DFT results

crystal	symmetry	system	expt.	method	remark	me* [m_0]
trigonal Y3Sc2GaN6	#156	(11-20) biaxial strain, ε = +1.6%	-	GLLB-SC	doubtful	0.36
Li2CrO4	Cmcm	-	-	GGA-PBEsol	doubtful	2.08
orthorhombic MgZr2O5	#63	at a pressure of 5 GPa	-	BLYP	-	1.49
Mg2ZrTiO6	P4/mmm	-	-	AM05	-	0.28
monoclinic Cd3ZnSe2Te2	#8	-	-	GLLB-SC	-	0.09
rhombohedral Ti2Si3C5	#160	+0.8% uniaxial strain parallel to [1-100]	-	r²SCAN	doubtful	0.75
trigonal SnSi7C8	#156	(0001) biaxial strain, ε = -1.2%	-	r²SCAN	-	0.39
rhombohedral InLiH2F2	#160	-	-	mBJ	-	0.74
cubic CsKSnCl6	#216	-1.6% uniaxial strain parallel to [001]	-	GGA-PBE	-	0.60
delafossite AgTaN2	-	-	-	TPSS	-	0.34
CuAu-ordered Ga2AsP	#115	-4.5% (001) biaxial strain, out-of-plane dimension fixed	-	PBE+D3(BJ)	-	0.33
Al8P3As5	Amm2	on the lattice of Ga8P3As5	-	GGA-PBEsol	-	0.31
WMoO6	-	freestanding sheet, in-plane εxx = εyy = +2.4%	-	LDA	-	0.76
monoclinic Cd4P6ICl	#5	-	-	GGA-PBE	-	0.32
3C-gallium monophosphide	-	+2% (110) biaxial strain, out-of-plane dimension fixed	unstrained GaP (F-43m): electron mass 0.35 m_e (298 K)	PW91	-	0.08
hexagonal aluminium nitride (AlN)	#194	-	-	r2SCAN+rVV10	-	0.31
orthorhombic GeSi15	#38	(010) biaxial strain, ε = +1%	-	revTPSS	doubtful	0.48
rhombohedral PbSi4C5	#160	-	-	RPBE	-	0.38
Hf3N4	Fd-3m	-	-	GLLB-SC	-	0.37
hexagonal Ba3SeTe2	#187	-	-	GLLB-SC	-	0.54
rhombohedral LuScCl6	#146	-	-	revPBE	doubtful	4.55
Na2CuF4	P21/c	-	-	PBE+D3	doubtful	4.43
trigonal Hf2Zr2SnS10	#164	-	-	GGA-PBEsol	-	0.53
orthorhombic dicesium trisulfide (Cs2S3)	#36	-	-	TPSS	-	0.69